Q: What does scalar-relativistic ωB97M-V give for the isolated neutral S–V diatomic system (lowest-energy state found, with respect to the isolated atoms) (remark: not checked against measurements)?
A: The interaction energy at a separation of 1.1 Å is 41.68 eV, the interaction energy at a separation of 1.2 Å is 26.33 eV, the interaction energy at a separation of 1.3 Å is 15.52 eV, the interaction energy at a separation of 1.4 Å is 8.183 eV, the interaction energy at a separation of 1.5 Å is 3.344 eV and the interaction energy at a separation of 1.6 Å is 0.195 eV.

Q: What does scalar-relativistic MP2 give for an isolated pair of neutral C and Bi atoms (lowest electronic state found, relative to the separate atoms) (remark: not checked against measurements)?
A: The interaction energy at a separation of 0.7 Å is 278.1 eV.

Task: estimate the scalar-relativistic PBE0 result for the isolated neutral Fe–As diatomic system (lowest-energy state found, with respect to the isolated atoms) (remark: not checked against measurements).
Answer: interaction energy at a separation of 0.6 Å 753.7 eV, interaction energy at a separation of 0.7 Å 449.0 eV, interaction energy at a separation of 0.8 Å 271.6 eV, interaction energy at a separation of 0.9 Å 164.8 eV, interaction energy at a separation of 1 Å 100.7 eV and interaction energy at a separation of 1.1 Å 62.27 eV

Q: What does scalar-relativistic PBE0 give for the isolated neutral Sn–Lu diatomic system (lowest-energy state found, with respect to the isolated atoms) (remark: not checked against measurements)?
A: The interaction energy at a separation of 1.5 Å is 34.07 eV, the interaction energy at a separation of 1.6 Å is 22.63 eV, the interaction energy at a separation of 1.8 Å is 9.681 eV, the interaction energy at a separation of 2 Å is 3.634 eV, the interaction energy at a separation of 2.2 Å is 0.426 eV and the interaction energy at a separation of 2.4 Å is -1.169 eV.

Q: What does scalar-relativistic ωB97M-V give for the isolated neutral K–Lu diatomic system (lowest-energy state found, with respect to the isolated atoms) (remark: not checked against measurements)?
A: The interaction energy at a separation of 0.3 Å is 7807.8 eV, the interaction energy at a separation of 0.35 Å is 5202.1 eV, the interaction energy at a separation of 0.4 Å is 3586.8 eV, the interaction energy at a separation of 0.45 Å is 2510.3 eV, the interaction energy at a separation of 0.5 Å is 1789.1 eV and the interaction energy at a separation of 0.6 Å is 975.7 eV.

Task: estimate the scalar-relativistic PBE0 result for an isolated pair of neutral Li and N atoms (lowest electronic state found, relative to the separate atoms) (remark: not checked against measurements).
Answer: interaction energy at a separation of 0.25 Å 367.9 eV, interaction energy at a separation of 0.3 Å 242.9 eV, interaction energy at a separation of 0.35 Å 165.1 eV, interaction energy at a separation of 0.4 Å 115.2 eV, interaction energy at a separation of 0.45 Å 82.48 eV and interaction energy at a separation of 0.5 Å 60.63 eV

Q: What does scalar-relativistic r2SCAN give for the isolated neutral Cl–Sr diatomic system (lowest-energy state found, with respect to the isolated atoms) (remark: not checked against measurements)?
A: The interaction energy at a separation of 1.1 Å is 85.94 eV, the interaction energy at a separation of 1.2 Å is 58.52 eV, the interaction energy at a separation of 1.3 Å is 40.22 eV, the interaction energy at a separation of 1.4 Å is 27.53 eV, the interaction energy at a separation of 1.5 Å is 18.05 eV and the interaction energy at a separation of 1.6 Å is 11.22 eV.

Q: What does scalar-relativistic Hartree-Fock give for the isolated neutral H–Ta diatomic system (lowest-energy state found, with respect to the isolated atoms) (remark: not checked against measurements; lacks spin-orbit coupling, which matters here)?
A: The interaction energy at a separation of 0.45 Å is 174.1 eV, the interaction energy at a separation of 0.5 Å is 129.0 eV, the interaction energy at a separation of 0.6 Å is 73.64 eV, the interaction energy at a separation of 0.7 Å is 43.59 eV, the interaction energy at a separation of 0.8 Å is 26.56 eV and the interaction energy at a separation of 0.9 Å is 16.39 eV.

Task: estimate the scalar-relativistic CCSD(T) result for the isolated neutral H–K diatomic system (lowest-energy state found, with respect to the isolated atoms) (remark: not checked against measurements).
Answer: interaction energy at a separation of 0.05 Å 3924.8 eV, interaction energy at a separation of 0.07 Å 2515.7 eV, interaction energy at a separation of 0.1 Å 1507.4 eV, interaction energy at a separation of 0.125 Å 1067.9 eV, interaction energy at a separation of 0.15 Å 796.2 eV and interaction energy at a separation of 0.2 Å 493.4 eV

Q: What does scalar-relativistic CCSD(T) give for the isolated neutral Ne–In diatomic system (lowest-energy state found, with respect to the isolated atoms) (remark: not checked against measurements)?
A: The interaction energy at a separation of 1.1 Å is 56.34 eV, the interaction energy at a separation of 1.2 Å is 35.55 eV, the interaction energy at a separation of 1.3 Å is 22.58 eV, the interaction energy at a separation of 1.4 Å is 14.50 eV, the interaction energy at a separation of 1.5 Å is 9.453 eV and the interaction energy at a separation of 1.6 Å is 6.266 eV.

Q: What does scalar-relativistic LDA give for the isolated neutral Li–F diatomic system (lowest-energy state found, with respect to the isolated atoms) (remark: not checked against measurements)?
A: The interaction energy at a separation of 0.6 Å is 50.46 eV, the interaction energy at a separation of 0.7 Å is 30.62 eV, the interaction energy at a separation of 0.8 Å is 16.34 eV, the interaction energy at a separation of 0.9 Å is 6.825 eV, the interaction energy at a separation of 1 Å is 0.857 eV and the interaction energy at a separation of 1.1 Å is -2.737 eV.

Q: What does scalar-relativistic MP2 give for the isolated neutral Fe–Zr diatomic system (lowest-energy state found, with respect to the isolated atoms) (remark: not checked against measurements)?
A: The interaction energy at a separation of 0.35 Å is 4626.0 eV, the interaction energy at a separation of 0.4 Å is 3215.6 eV, the interaction energy at a separation of 0.45 Å is 2306.2 eV, the interaction energy at a separation of 0.5 Å is 1683.4 eV, the interaction energy at a separation of 0.6 Å is 946.3 eV and the interaction energy at a separation of 0.7 Å is 525.0 eV.

Q: What does scalar-relativistic MP2 give for the isolated neutral Ar–Tc diatomic system (lowest-energy state found, with respect to the isolated atoms) (remark: not checked against measurements)?
A: The interaction energy at a separation of 0.3 Å is 5499.1 eV, the interaction energy at a separation of 0.35 Å is 3830.9 eV, the interaction energy at a separation of 0.4 Å is 2662.9 eV, the interaction energy at a separation of 0.45 Å is 1903.2 eV, the interaction energy at a separation of 0.5 Å is 1402.6 eV and the interaction energy at a separation of 0.6 Å is 811.3 eV.

Task: estimate the scalar-relativistic PBE0 result for an isolated pair of neutral Li and Ar atoms (lowest electronic state found, relative to the separate atoms) (remark: not checked against measurements).
Answer: interaction energy at a separation of 0.25 Å 909.5 eV, interaction energy at a separation of 0.3 Å 631.9 eV, interaction energy at a separation of 0.35 Å 448.6 eV, interaction energy at a separation of 0.4 Å 324.7 eV, interaction energy at a separation of 0.45 Å 239.8 eV and interaction energy at a separation of 0.5 Å 181.2 eV

Q: What does scalar-relativistic CCSD(T) give for the isolated neutral Zr–Ru diatomic system (lowest-energy state found, with respect to the isolated atoms) (remark: not checked against measurements; less sure, as one determinant describes the pair poorly)?
A: The interaction energy at a separation of 1.6 Å is 0.283 eV.

Task: estimate the scalar-relativistic ωB97M-V result for an isolated pair of neutral Ca and Bi atoms (lowest electronic state found, relative to the separate atoms) (remark: not checked against measurements; lacks spin-orbit coupling, which matters here).
Answer: interaction energy at a separation of 1.1 Å 139.2 eV, interaction energy at a separation of 1.2 Å 96.26 eV, interaction energy at a separation of 1.3 Å 67.02 eV, interaction energy at a separation of 1.4 Å 46.40 eV, interaction energy at a separation of 1.5 Å 32.10 eV and interaction energy at a separation of 1.6 Å 22.28 eV